First-principles data

According to PBE+D3, In2AlAs2Sb (space group Imm2) has a volume of 29.0 Å³/atom. At the PBEsol level, InAlSb2 (space group P-4m2) shows a volume of 31.8 Å³/atom. At the PBE level, sodium niobium oxide (Na3NbO8) (space group I-42m) shows a volume of 13.0 Å³/atom. At the PET-MAD-S 1.6 (machine-learned potential) level, strontium tungsten oxide (SrWO4) (space group I41/a) (pressure: 6 GPa) shows a volume of 13.7 Å³/atom.